| formula | system | method | remark | result |
|---|---|---|---|---|
| CH₃CH(CH₃)OH* → CH₃CH(CH₂)OH* + H* on ethylbenzene-precovered Mo(110) (1.7 molecules/nm²) | 1.75 nm² cell, PhEt: ethylbenzene | harmonic transition-state theory on optB88-vdW//rev-vdW-DF2 | the same calculation in rev-vdW-DF2 missed its lab check on clean surfaces' barriers; the search may have missed a lower arrangement of the layer; may be too fast, as any rise to the separated fragments isn't counted | log10 of the forward rate constant in s⁻¹ (200 °C) 5.0; log10 of the forward rate constant in s⁻¹ (300 °C) 6.4; log10 of the forward rate constant in s⁻¹ (400 °C) 7.3 |
| (2×2)-O_hcp/Ru(0001) at θ_O = 0.25 | C atom (in CH3; bonded to 3 H, and to Ru of the surface) of the adsorbed product of the step InMe3 → InMe2* + Me*, 0.99 nm⁻² coverage | r2SCAN+rVV10 | the product may have lower forms | shortest bond length C-H 1.09 Å; longest bond length C-H 1.10 Å; bond length C-Ru (to the surface) 2.15 Å; height above the adsorbate-free surface's top heavy atom 1.0 Å |
| hydroxylated (111)-oriented slab of bixbyite In₂O₃ with 3.4 bridged OH groups per nm² | C atom (in CH3O; bonded to 3 H and O) of the adsorbed product of the step OH* + MeOH → OMe* + H2O, 0.56 nm⁻² coverage | HSE06 ΔSCF on r2SCAN+rVV10 geometries | the product may have lower forms | core-level C 1s binding energy (from the vacuum level of the adsorbate-free surface, calibrated to one measured line) 290.47 eV |
| (111) face of bare silver | ordered monolayer of the sulfonic acid C18H38O3S (R-SO3H → RSO3* + ½ H2, R = octadecyl), packing density 3.47 molecules/nm², 1 per supercell | r2SCAN+rVV10 on rev-vdW-DF2 geometries | this kind of calculation missed its lab check; such changes were mostly too negative | change in work function on coating 0.78 eV |
| (0001)-oriented β-Si₃N₄ with 6.0 NH₂ and 6.0 NH surface species per nm² | band of the bend of CH bonded to two C and Ru (the 5th highest in wavenumber of 7 such; one mode per cell) at the reacting site after the step Ru(chd)(CO)3 → Ru(chd)(CO)2* + CO (chd = 1,3-cyclohexadiene), slab model with a cell area of 1.5 nm² | rev-vdW-DF2 | such values missed their lab check in r2SCAN+rVV10; the product may have lower forms | harmonic wavenumber 975 cm-1 |
| gas-phase silylation reaction MoOF₄ + Si₂Cl₆ → MoO(SiCl₃)F₃ + SiCl₃F | - | CCSD(T)//ωB97X-D3(BJ) | not checked against measurements | reaction enthalpy at 298 K -55.1 kJ/mol |
| entrance-channel complex of the gas-phase NbBr₅ + H₂O₂ → Nb(OOH)Br₄ + HBr protolysis | S = 0 | ωB97M-V//ωB97X-D3(BJ) | not checked against measurements | enthalpy at 298 K relative to the separated reactants -62.1 kJ/mol |
| C on O's site with added H near the interface of amorphous Al2O3 on β-Ga2O3(-201) | at a depth of 3.4 Å inside the β-Ga₂O₃, measured from interface 1 | HSE06 | one site in one model; a metastable level; this method missed its lab check | transition level above valence band of β-Ga2O3 (+2/+1) 2.02 eV; transition level above valence band of β-Ga2O3 (+1/0) 2.97 eV; transition level above valence band of β-Ga2O3 (0/-1) 2.56 eV |